Calculated properties

| compound | space group | system | functional | remark | result |
|---|---|---|---|---|---|
| Ni2Cu7 | No. 189 | neutral copper antisite on the nickel site (Cu_Ni), supercell of 27 atoms | PBEsol | - | electronic DOS in a window of about ±0.4 eV centered on the Fermi energy 0.581 states/eV per atom |
| Al2Cu | - | (010) surface slab, slab thickness ca. 8 Å, Miller indices {110} in the underlying cubic lattice, Co substitution at the outermost Cu positions | HISS+SOC | doubtful | electronic DOS in a window of about ±0.2 eV centered on the Fermi energy 0.309 states/eV per atom |
| RbBr4 | No. 1 | barium incorporated on the rubidium sublattice (Ba_Rb) (9-fold site), on 1 of 6 sublattice sites | r2SCAN | - | a 5.735 Å; length of lattice vector b 7.385 Å; c-axis length 9.199 Å; average distance from the dopant site to its 9 nearest neighbors 3.477 Å; change in average atomic volume -0.744 % |
| CoPdZn6 | P4/mmm | neutral Pd vacancy, 32-atom cell | HSE06 | - | electronic DOS in a window of about ±0.4 eV centered on the Fermi energy 0.335 states/eV per atom |